DFT results

r2SCAN+rVV10 gives a freestanding (-111)-oriented monoclinic Hf0.5Zr0.5O2 (P21/c) thin film with a thickness of 6 cation layers (Hf and Zr in alternate planes, bare, doped with 1 La for Hf and 1 interstitial H per 44 Å² cell, dopants in the middle layers) (remark: not checked against measurements) a site-averaged lanthanum effective coordination number of 6.7, a mean La bond distance of 2.366 Å, a mean QTAIM charge of La of 2.14 e, a minimum La–H distance of 3.86 Å and an avg. bond-vector change (far from dopants) of 0.03 Å.